1. Ru3RhAl4 (P4/mmm), P4/mmm order with 50% unlike pairs: LAK (remark: doubtful: it includes the strain energy of another functional's geometry) energy relative to the Im-3m ordering -3.080 meV/atom
2. ordered Cs0.25Rb0.75Au (P4/mmm, #123), P4/mmm atomic arrangement with 33% mixed pairs: GGA-PBE (remark: doubtful: it includes the strain energy of another functional's geometry) energy relative to the Im-3m ordering -2.639 meV/atom